formula & space group & case & method & remark & ²⁷Al Fermi contact coupling A$_{iso}$ [MHz] & axial part b of the aluminum-27 hyperfine interaction (A∥ = A$_{iso}$ + 2b) [MHz] \\
\hline
AlN & - & Na$_{Al}$ defect, charge +2, spin 1, about C3v symmetry, nucleus: Al with 4 N at 1.86 to 1.92 Å, 1.92 Å from the atom with the most spin, mean of 3 alike & HSE06 hybrid DFT & the ground state is unsure; may be spin-contaminated; the isotropic part lacks core polarization & -12.7 & 0.49 \\
α-Al$_2$O$_3$ & R$\bar{3}$c, rhombohedral & Mo$_{Al}$ defect, charge +1, spin 1, about C1 symmetry, nucleus: Al with 6 O at 1.85 to 1.97 Å, 3.28 Å from the atom with the most spin & PBEsol on HSE06 geometries & the isotropic part lacks core polarization & 12.5 & 1.05 \\